Calculated properties

Task: estimate the GLLB-SC result for ordered Sc0.75In0.25N (No. 12) (under biaxial strain of -3% in the (001) plane).
Answer: calculated minimum vertical band gap 2.904 eV

Task: estimate the rigid-ion Morse (force field) result for BaSrTi2O6 (No. 225) ([111] axis strained by -4.5%, remaining dimensions unchanged).
Answer: energy relative to the unstrained structure 28.62 meV atom⁻¹ and uniaxial tensile stress (negative in compression) -16.99 GPa

Q: What does r2SCAN give for LiH2OCl (Cmcm)?
A: The lowest optical phonon frequency at Γ (imaginary shown as negative) is 95.22 cm^-1.

Q: What does optB88-vdW give for TiTaRuCu (No. 216) (at 4 GPa)?
A: The calculated electronic band gap is 0.0 eV.

Q: What does PBE0@PBE give for CSi3O8 (No. 160)?
A: The calculated electronic band gap is 7.8 eV.

Task: estimate the LDA result for Chevrel-type LuMo6S8.
Answer: a-axis length 8.889 angstrom, length of lattice vector c 11.13 angstrom, density 6.585 g/cm^3, mean NN distance 2.408 angstrom, shortest S–neighbor distance in the first coordination shell 2.382 angstrom and longest S–neighbour distance in the first coordination sphere 2.622 angstrom
When it is measured, a = 9.08, c = 11.15 Å (rhombohedral, hexagonal axes).

Task: estimate the HSE06 result for RbCu3HfSe4 (No. 215).
Answer: calculated minimum vertical band gap 2.849 eV

Task: estimate the PBEsol result for Fe2NCl (No. 5).
Answer: net spin moment 0.8 μB/atom